Calculated properties

| compound | symmetry | functional | shortest Ni–Al bond length [Å] | shortest Ir–Al bond length [Å] | shortest Sc–Ir bond length [Å] | shortest Zr–Ir bond length [Å] |
|---|---|---|---|---|---|---|
| Sc₂ZrNiIr₂Al₃ | Amm2 | r2SCAN | 2.46 | 2.67 | 2.76 | 2.76 |